DFT results

At the DFT (r2SCAN) level, V_Zn[0] (site 1 of 4) in CaSc2Zn9 [C2/m] (36-site supercell) shows an average outward relaxation of the first-neighbor shell around the defect of -0.089 Å and a largest displacement magnitude among host-lattice atoms of 0.095 Å.
At the hybrid DFT (HSE06) level, the (110) face of MgHfZrAg [P4mm] (d_slab = 11.1 Å) shows an electronic density of states near the Fermi level (within about 0.2 eV) of 0.670 states/eV per atom.
At the SOGGA level, the (010) face of Cd2Hg3S3Se2 [Imm2] (d_slab = 4.2 Å) (remark: doubtful: it includes the strain energy of another functional's geometry) shows a γ_surf of 0.2 J m-2.
At the hybrid DFT (HSE06) level, ScSbO4 [Cmmm] shows a volume of 12 Å^3/atom.